Calculated properties

cubic Ti2C by DFT (PBE) => formation energy -0.66 eV per atom
MnTiO4 [I41/a] by r²SCAN+U => formation energy -2.55 eV per atom
LiCa2Zn [Fm-3m] by r2SCAN meta-GGA => formation energy -0.11 eV per atom
Cu3MoCl6 (copper molybdenum chloride) [#157] by r²SCAN+U+rVV10 => formation energy -0.80 eV per atom
LuHf4Ga4As (lutetium hafnium gallium arsenide) [#59] by r2SCAN meta-GGA => formation energy -0.80 eV per atom
Li2DyVO4 [Cmmm] by r2SCAN meta-GGA => formation energy -2.77 eV per atom
Cr2F5 (chromium fluoride) [#74] by DFT (PBE) => formation energy -2.46 eV per atom
RbHfOF3 [P-3m1] by HSE06 hybrid DFT => formation energy -3.42 eV per atom
CsCoCrSe3 (cesium cobalt chromium selenide) [#63] by r²SCAN+rVV10 => formation energy -0.85 eV per atom
CaNiO3 (calcium nickel oxide) [#186], no spin by r2SCAN meta-GGA => formation energy -1.87 eV per atom
LuPt2Cu intermetallic [#225] by r2SCAN meta-GGA => formation energy -0.77 eV per atom
Na2CdCl4 [P-4] by r²SCAN+rVV10 => formation energy -1.78 eV per atom
SmPdHg intermetallic [#189] by DFT (PBE) => formation energy -0.71 eV per atom
HBrO3 [#9] by r²SCAN+D4 => formation energy -0.10 eV per atom
Ba2CoMnO6 (barium cobalt manganese oxide) [#13] by r²SCAN+U => formation energy -2.25 eV per atom
RbCd4P3 (rubidium cadmium phosphide) [#123] by r²SCAN+rVV10 => formation energy -0.26 eV per atom
NaCuSiF6 [#163] by r2SCAN meta-GGA => formation energy -2.83 eV per atom
ThPtGe (thorium platinum germanide) [#109], no spin by r2SCAN meta-GGA => formation energy -1.17 eV per atom
TiCoNi2 intermetallic [#194] by r2SCAN meta-GGA => formation energy -0.35 eV per atom
Ni9As (nickel arsenide) [#2] by DFT (PBE) => formation energy -0.05 eV per atom
Cs4HgBi2 intermetallic [#164] by r²SCAN+rVV10 => formation energy -0.53 eV per atom
La2CuInSe5 (lanthanum copper indium selenide) [#36] by r²SCAN+rVV10 => formation energy -1.52 eV per atom
FeHPO4 [P21] by r²SCAN+U+rVV10 => formation energy -1.94 eV per atom
Fe3Ir2 [R-3m] by r2SCAN meta-GGA => formation energy -0.09 eV per atom